DFT results

reaction MoCp(CO)2(NO)* → MoCp(CO)(NO)* + CO* on Mo(110) precovered with 4.6 H per nm², 1.75 nm² cell / rev-vdW-DF2 / Mo-C separation at the saddle point for the dissociating bond 2.54 angstrom / ν_imag of the transition state (magnitude, slab frozen) 33 cm⁻¹ / Q_ads^TS (Bader, net) -2.64 e / ZPE(TS) − ZPE(reactant state) -0.03 eV
the reaction Mo(cyclo[CCHCHCHCH])* → Mo* + cyclo[CCHCHCHCH]* on Si-terminated tetragonal MoSi2(112) / rev-vdW-DF2 / Mo-C separation at the saddle point for the dissociating bond 3.40 angstrom / ν_imag of the transition state (magnitude, slab frozen) 55 cm⁻¹ / Q_ads^TS (Bader, net) -0.95 e / ZPE(TS) − ZPE(reactant state) -0.08 eV
reaction Mo((CH3)3CNH2)N* → MoN* + (CH3)3CNH2* on Mo/N-terminated β-Mo2N(001) / rev-vdW-DF2 (remark: the saddle has no imaginary mode on a rigid slab; an earlier saddle may be higher; the saddle is mainly another motion than the bond's breaking) / Mo-C separation at the saddle point for the dissociating bond 2.60 angstrom / Q_ads^TS (Bader, net) -0.41 e / ZPE(TS) − ZPE(reactant state) -0.05 eV